- Ba$_2$Au$_5$Sb$_2$As (#115): PET-OMat-S (machine-learned potential) shear modulus (Hill average) 10.76 GPa, Young's modulus (Hill average) 30.38 GPa, elastic constant C11 89.38 GPa, elastic constant C12 44.42 GPa, elastic constant C13 40.90 GPa, elastic constant C33 85.10 GPa
- MoZn$_3$ (#221), C$_\text{i}$[0] defect, 32 atoms per supercell: DFT (PBEsol) density of states within about 0.4 eV of the Fermi level 0.374 states/eV per atom
- Ba2PdGe, (11-20) film, about 9 Å thick (on the ordered crystal's own axes), with Au for the outermost Pd: DFT (PBEsol) mean distance to the nearest neighbour 2.879 Å, height between the outermost atoms 6.877 Å, distance from a replaced site to the nearest atom of the rest of the film 2.535 Å
- Sr$_2$PtNiO$_6$ (#148): PET-OMAD-S (machine-learned potential) lowest optical phonon at the zone centre (negative if imaginary) 58.04 cm⁻¹